Calculated properties

Cu3Sn (space group P63/mmc), Mn substituting for Cu, 1 in 18
functional: r²SCAN
a-axis lattice constant: 5.540 Å
lattice parameter c: 4.278 Å
⟨d⟩ from the doped site to its 12 NNs: 2.726 Å
lattice volume change on a per-atom basis: 1.191 %